Computed values

Q: What does DFT-PBEsol give for In2GaB2AlAs6 (space group Cm)?
A: The mean distance from Ga to its 4 nearest neighbours is 2.474 Å and the mean distance from B to its 4 nearest neighbours is 2.150 Å.

Task: estimate the DFT-PBE result for ScIn2AlGa2N6 (space group Cm).
Answer: mean distance from Ga to its 4 nearest neighbours 2.003 Å and mean distance from Al to its 4 nearest neighbours 1.944 Å

Task: estimate the DFT-PBE result for Al2GaInSiO8 (space group Cm).
Answer: mean distance from Ga to its 4 nearest neighbours 1.881 Å and mean distance from In to its 4 nearest neighbours 2.031 Å

Task: estimate the DFT (r2SCAN) result for Al2GaIn2ScN6 (space group Cm).
Answer: mean distance from Ga to its 4 nearest neighbours 1.975 Å and mean distance from In to its 4 nearest neighbours 2.144 Å

Q: What does DFT (r2SCAN) give for In2Ga3Sc3N8 (space group Pm)?
A: The mean distance from Ga to its 4 nearest neighbours is 1.995 Å.

Task: estimate the DFT (r2SCAN) result for AlGaIn3PAs4 (space group Cm).
Answer: mean distance from Ga to its 4 nearest neighbours 2.471 Å and mean distance from In to its 4 nearest neighbours 2.616 Å

Q: What does DFT-PBE give for Al2Ga3In3P8 (space group C2)?
A: The mean distance from Ga to its 4 nearest neighbours is 2.397 Å and the mean distance from In to its 4 nearest neighbours is 2.558 Å.

Task: estimate the DFT-PBEsol result for Ga2In2As3Sb (space group Pm).
Answer: mean distance from Ga to its 4 nearest neighbours 2.519 Å

Task: estimate the DFT-PBEsol result for ScGa3O6 (space group Cm).
Answer: mean distance from Ga to its 4 nearest neighbours 1.944 Å

Q: What does DFT-PBE give for Al4Ga3InP6As2 (space group Cm)?
A: The mean distance from Ga to its 4 nearest neighbours is 2.428 Å and the mean distance from In to its 4 nearest neighbours is 2.539 Å.

Q: What does DFT-PBE give for In4Al3GaN8 (space group Pm)?
A: The mean distance from Ga to its 4 nearest neighbours is 2.030 Å and the mean distance from Al to its 4 nearest neighbours is 1.952 Å.

Task: estimate the DFT-PBEsol result for AlGa3PBi2Sb (space group Cm).
Answer: mean distance from Ga to its 4 nearest neighbours 2.623 Å and mean distance from Al to its 4 nearest neighbours 2.632 Å

Task: estimate the DFT-PBE result for AlGaIn4P6 (space group Pm).
Answer: mean distance from Ga to its 4 nearest neighbours 2.429 Å and mean distance from In to its 4 nearest neighbours 2.562 Å

Q: What does DFT-PBEsol give for In3Al2GaN6 (space group Cm)?
A: The mean distance from Ga to its 4 nearest neighbours is 2.011 Å and the mean distance from Al to its 4 nearest neighbours is 1.947 Å.

Task: estimate the PBE+D3(BJ) result for ordered In0.25Ga0.75Se (space group P1).
Answer: mean distance from Ga to its 4 nearest neighbours 2.529 Å

Q: What does DFT-PBE give for InGaBAl3N6 (space group Cm)?
A: The mean distance from Ga to its 4 nearest neighbours is 1.942 Å.

Task: estimate the DFT-PBEsol result for β-gallium sesquioxide.
Answer: mean distance from Ga to its 4 nearest neighbours 1.906 Å

Task: estimate the DFT-PBE result for beta-AlGaO3 (space group C2/m).
Answer: mean distance from Ga to its 4 nearest neighbours 1.864 Å

Q: What does DFT-PBE give for Al2GaIn3As2Sb4 (space group Cm)?
A: The mean distance from Ga to its 4 nearest neighbours is 2.619 Å and the mean distance from In to its 4 nearest neighbours is 2.783 Å.

Q: What does DFT (r2SCAN) give for CdInGaS4 (space group Ama2)?
A: The mean distance from Ga to its 4 nearest neighbours is 2.285 Å.

Q: What does DFT (LDA) give for ordered Al0.25Ga0.75As (space group Cm)?
A: The mean distance from Ga to its 4 nearest neighbours is 2.440 Å and the mean distance from Al to its 4 nearest neighbours is 2.436 Å.

Q: What does DFT-PBE give for Ga2AlB3P6 (space group Cm)?
A: The mean distance from Ga to its 4 nearest neighbours is 2.298 Å and the mean distance from Al to its 4 nearest neighbours is 2.293 Å.

Q: What does DFT-PBE give for ordered In0.25Ga0.75P (space group Cm)?
A: The mean distance from Ga to its 4 nearest neighbours is 2.406 Å.

Q: What does DFT-PBE give for ordered GaAs0.6Sb0.4 (space group Cm)?
A: The mean distance from Ga to its 4 nearest neighbours is 2.573 Å.

Q: What does DFT-PBEsol give for GaInScN3 (space group Cm)?
A: The mean distance from Ga to its 4 nearest neighbours is 1.977 Å.

Q: What does DFT (r2SCAN) give for AlGa2In2P4As (space group Cm)?
A: The mean distance from Ga to its 4 nearest neighbours is 2.390 Å and the mean distance from In to its 4 nearest neighbours is 2.559 Å.

Q: What does DFT (r2SCAN) give for Ga3In3AsSb5 (space group Cm)?
A: The mean distance from Ga to its 4 nearest neighbours is 2.651 Å and the mean distance from In to its 4 nearest neighbours is 2.784 Å.

Task: estimate the DFT-PBEsol result for ordered Al0.5Ga1.5O3 (space group Cm).
Answer: mean distance from Ga to its 4 nearest neighbours 1.884 Å

Task: estimate the DFT-PBE result for InAl4GaN6 (space group Cm).
Answer: mean distance from Ga to its 4 nearest neighbours 2.000 Å and mean distance from Al to its 4 nearest neighbours 1.918 Å

Task: estimate the DFT (r2SCAN) result for Ga2In2P3As (space group Cm).
Answer: mean distance from Ga to its 4 nearest neighbours 2.399 Å

Q: What does DFT-PBE give for Al3Ga2InSb6 (space group C2)?
A: The mean distance from Ga to its 4 nearest neighbours is 2.695 Å and the mean distance from In to its 4 nearest neighbours is 2.842 Å.

Q: What does DFT-PBE give for GaAlBeO4 (space group P21/m)?
A: The mean distance from Ga to its 4 nearest neighbours is 1.855 Å and the mean distance from Al to its 4 nearest neighbours is 1.784 Å.